Computed values

With DFT (r2SCAN), we obtain for a neutral Ir-on-Ca antisite in CaIrSn3 (I4mm) (25-atom cell) a mean outward NN displacement Δr around the defect of -0.181 Å and a max. displacement of host atoms of 2.043 Å.
Calculations on a neutral La-on-Cu antisite in LaCu4In (F-43m) (24-atom cell) with DFT (r2SCAN) yield a mean outward NN displacement Δr around the defect of 0.205 Å and a max. displacement of host atoms of 0.277 Å.
With DFT (r2SCAN), we obtain for a neutral Al-on-Ga antisite (site 4 of 4) in Al2AsGa2Sb3 (Cm) (48-atom supercell) a mean outward NN displacement Δr around the defect of 0.012 Å and a max. displacement of host atoms of 0.016 Å.
Calculations on the neutral Si vacancy (site 1 of 4) in Ca3Si4Sr5 (Pm) (24-atom supercell) with DFT (r2SCAN) yield a mean outward NN displacement Δr around the defect of 0.049 Å and a max. displacement of host atoms of 0.196 Å.